First-principles data

Crystal	System	Functional	Remark	Result
β-Si3N4(0001) slab with 6.0 NH2 and 6.0 NH surface sites per nm²	reaction N-SiH(NMe2)2* + N → N-SiH(NMe2)(NMeCH2)* + NH (hydrogen abstraction by a radical; following N-H* + SiH(NMe2)3 → N-SiH(NMe2)2* + HNMe2; the grafted Si is bonded to one NH of the surface), 1.50 nm² supercell	r2SCAN+rVV10	-	highest occupied level of the slab (after the step, with any gaseous product gone, relative to vacuum) -3.20 eV; lowest unoccupied level of the slab (after the step, with any gaseous product gone, relative to vacuum) -1.07 eV; change in the cell's outward dipole (after the step, with any gaseous product gone, from the surface before the step) -0.20 e Å
α-cristobalite SiO2(101) with 4.9 single silanols per nm²	reaction O-BCl(OH)* + H2O → O-B(OH)2* + HCl (co-reactant's ligand exchange; following O-H* + BCl3 → O-BCl2* + HCl and then O-BCl2* + H2O → O-BCl(OH)* + HCl; the grafted B is bonded to one O of the surface), 1.63 nm² cell	r2SCAN+rVV10	-	highest occupied level of the slab (before the step, relative to vacuum) -8.22 eV; lowest unoccupied level of the slab (before the step, relative to vacuum) -1.65 eV; change in the cell's outward dipole (at the transition state, from the surface before the step) -0.05 e Å
Si2N2O (amorphous, surface groups per nm²: 1.7 NH2, 3.4 OH, 3.4 NH)	etch step (*NH)2(*O)SiF + HF(g) + HF(g) → (*NH)2SiF2 + *OH + HF(g) (HF breaking the Si-O back bond, with a second HF as the proton's relay), initial-state bond distances at the Si site: 1.59 Å to F, 1.64 Å to O, 1.69 and 1.71 Å to N, with the 1.64 Å bond breaking, surface cell of 1.18 nm²	r2SCAN+rVV10	its edge-sharing tetrahedra may be unusually reactive; one patch of a glass that a learned potential made; one site of one small amorphous model; the surface is metastable, as it has a lower form	highest occupied level of the slab (after the step, with any gaseous product gone, relative to vacuum) -5.69 eV; lowest unoccupied level of the slab (after the step, with any gaseous product gone, relative to vacuum) -1.25 eV; change in the cell's outward dipole (after the step, with any gaseous product gone, from the surface before the step) -0.10 e Å
clean InP(110) surface	reaction InCl(g) → InCl* (adsorption of a growth species), 1.47 nm² supercell	r2SCAN+rVV10	its k-points omit Γ, so the gap may be too wide	highest occupied level of the slab (before adsorption, relative to vacuum) -5.62 eV; lowest unoccupied level of the slab (before adsorption, relative to vacuum) -3.66 eV; highest occupied level of the slab (with the molecule adsorbed, relative to vacuum) -5.53 eV; lowest unoccupied level of the slab (with the molecule adsorbed, relative to vacuum) -3.68 eV
F-terminated 4H-SiC(000-1) (one F per surface C atom)	etch step (*Si)3CF + HF(g) → (*Si)2CHF + *SiF (HF breaking the C-Si back bond), 0.98 nm² surface cell	r2SCAN+rVV10	on the hexagonally stacked one of this polytype's two terraces	highest occupied level of the slab (before the step, relative to vacuum) -7.76 eV; lowest unoccupied level of the slab (before the step, relative to vacuum) -5.63 eV
hydroxylated α-Al2O3(0001), with 15.3 bridging OH per nm²	reaction O-AlMeCl* + O → O-AlCl(CH2)* + OH (hydrogen abstraction by a radical; following O-H* + AlMe2Cl → O-AlMeCl* + CH4; the grafted Al is bonded to one O and two OH of the surface), 1.37 nm² supercell	r2SCAN+rVV10	-	highest occupied level of the slab (before the step, relative to vacuum) -6.27 eV; lowest unoccupied level of the slab (before the step, relative to vacuum) -1.31 eV; change in the cell's outward dipole (at the transition state, from the surface before the step) -0.06 e Å
(100) germanium with a 2×1 dimer reconstruction and every dimer atom singly H-terminated	etch step (*Ge)2(*GeH)Ge• + ClF3(g) → (*Ge)2(*GeH)GeF + ClF2(g) (the dangling bond taking F from ClF3), 1.28 nm² surface cell	r2SCAN+rVV10	a structure isn't fully relaxed; its k-points omit Γ, so the gap may be too wide	highest occupied level of the slab (after the step, with any gaseous product gone, relative to vacuum) -5.22 eV; lowest unoccupied level of the slab (after the step, with any gaseous product gone, relative to vacuum) -3.82 eV
GaN(10-10) surface with one NH2 on every surface Ga atom and one H on every surface N atom	etch step *NH + HI(g) → I (held as an anion, near the surface but with no covalent bond to it) + *NH-H (HI splitting its H-I bond), 0.99 nm² surface cell	r2SCAN+rVV10	-	highest occupied level of the slab (before the step, relative to vacuum) -5.09 eV; lowest unoccupied level of the slab (before the step, relative to vacuum) -2.53 eV
adsorbate-free AlN(10-10)	etch step *AlCl + HCl(g) → *AlCl-Cl + H (on 1 N), where Cl is shared with Al (HCl splitting its H-Cl bond; once the site has reacted with 1 HCl), 0.93 nm² surface cell	r2SCAN+rVV10	-	highest occupied level of the slab (before the step, relative to vacuum) -6.24 eV; lowest unoccupied level of the slab (before the step, relative to vacuum) -3.24 eV
Si(100)-(2×1), with one H on each dimer atom	etch step (*Si)2(*SiH)Si• + SF4(g) → (*Si)2(*SiH)SiF + SF3(g) (the dangling bond taking F from SF4), 1.18 nm² cell	r2SCAN+rVV10	its k-points omit Γ, so the gap may be too wide	highest occupied level of the slab (before the step, relative to vacuum) -5.10 eV; lowest unoccupied level of the slab (before the step, relative to vacuum) -3.97 eV
F/Si0.5Ge0.5(100)-(2×1) at a coverage of one F on each dimer atom	etch step (*Si)GeF3 + *Ge-F → *Si + *Ge + GeF4(g) (GeF4 leaving, with a neighbour's F; once the site has reacted with 2 F2), at the Ge that starts bonded to F at 1.70, F at 1.76, F at 1.76, F at 2.27 and Si at 2.37 Å, whose 2.37 Å bond breaks, 1.22 nm² cell	r2SCAN+rVV10	its k-points omit Γ, so the gap may be too wide; one random arrangement of the alloy	highest occupied level of the slab (before the step, relative to vacuum) -7.29 eV; lowest unoccupied level of the slab (before the step, relative to vacuum) -5.63 eV
hydroxylated bixbyite Y2O3(111), with 3.1 bridging OH per nm²	reaction O-H* + O-Y(MeCp)2* → (O)2Y(MeCp)* + MeCpH (later ligand exchange; following O-H* + Y(MeCp)3 → O-Y(MeCp)2* + MeCpH; the grafted Y is bonded to one O and one OH of the surface), 1.94 nm² cell	r2SCAN+rVV10	-	highest occupied level of the slab (after the step, with any gaseous product gone, relative to vacuum) -5.23 eV; lowest unoccupied level of the slab (after the step, with any gaseous product gone, relative to vacuum) -1.81 eV; change in the cell's outward dipole (after the step, with any gaseous product gone, from the surface before the step) -0.12 e Å